Calculations on the (11-20) facet of Ti4GaC2Se (No. 187) (7.8 Å thick film) with DFT-HSE06 (remark: doubtful: it includes the strain energy of another functional's geometry) yield a surface energy of 2.23 J/m².
Calculations on La2PtCu3 (Fmmm) with DFT-r2SCAN yield a density of states within about 0.4 eV of the Fermi level of 0.601 states/eV per atom.
With rev-vdW-DF2, we obtain for ScHfZr2N (No. 10) a density of states within about 0.4 eV of the Fermi level of 0.908 states/eV per atom.
With DFT-HSE06, we obtain for Ca3MoO6 (R-3) a computed widest gap near the Fermi level of 4.114 eV and a computed gap between filled and empty levels of 4.114 eV.
With r2SCAN+rVV10, we obtain for a neutral Co vacancy in CoPtNi3Al3 (P4mm) (32-atom cell) a density of states within about 0.4 eV of the Fermi level of 0.677 states/eV per atom.
Calculations on the (110) facet of Ca2Bi3 (No. 12) (12.0 Å thick film) with DFT-PBEsol yield a density of states within about 0.2 eV of the Fermi level of 0.497 states/eV per atom.
Calculations on the (010) facet of CuNbO3 (No. 2) (4.5 Å thick film) with DFT-r2SCAN yield an electron affinity of 4.28 eV.
Calculations on the (11-20) facet of BaPtZn (No. 194) (6.6 Å thick film) with r2SCAN+SOC (remark: doubtful: it includes the strain energy of another functional's geometry) yield a surface energy of 0.78 J/m².
With HISS+SOC, we obtain for a two-dimensional (2D) nanosheet of Ta3TeI7 (No. 186) (2-layer-thick film) a computed smallest direct gap of 0.824 eV and a hole mass (harmonic mean over directions) of 1.238 m_e.
Calculations on a neutral Sc-on-Ta antisite in ScHf2TaC4 (P2/m) (32-atom cell) with AM05 yield a density of states within about 0.4 eV of the Fermi level of 0.223 states/eV per atom.
Calculations on Eu2Mg4SiGe3 (No. 38) with DFT-PBEsol yield a formation energy of -0.49 eV per atom.
With rev-vdW-DF2, we obtain for a sheet of WReS4 (Cm) (1 layer) a formation energy of -0.61 eV per atom.
With DFT-HSE06, we obtain for rock-salt ruthenium monohydride a computed band gap of 0.00 eV.
With PET-OMat-S (machine-learned potential), we obtain for VSn2TaTe7Se (No. 6) (remark: doubtful: it includes the strain energy of another functional's geometry) an energy of mixing from VSn2TaSe8 and VSn2TaTe8 in the P2/m structure of 7.664 meV/atom.
With DFT-HSE06, we obtain for a neutral Sc vacancy (11-fold site) in Sc5Ge3 (Fmmm) (32-atom cell, Ge-rich) (remark: doubtful: it includes the strain energy of another functional's geometry) a formation energy of 0.78 eV.
With DFT-HSE06, we obtain for a Br substitutional on I in a sheet of AcFI2 (1 of 18 replaced) an electron affinity of 2.93 eV.